Q: What does HSE06-D3(BJ)//r2SCAN+rVV10 give for the reaction RuO4 → RuO4* (with its Ru=O added across a bond of the surface's Si, which opens) on a-SiO$_{2}$ with a Si-CH$_{3}$ coverage of 4.1 nm⁻² (1.45 nm² of surface per supercell) (remark: r2SCAN+rVV10 missed its lab check on barriers; a lower, reacted state exists; may include the release of crowding strain; one patch of a glass that a learned potential made; the slab may have a lower form)?
A: The activation barrier (from the adsorbed state) is 2.15 eV.